First-principles data

Compound  Symmetry  Functional  Average volume per atom [A^3/atom]
In1 La5 Y2  Fmm2, orthorhombic  r2SCAN  33.7
As1 Bi1 S3  Pnma, orthorhombic  r2SCAN+rVV10  24.8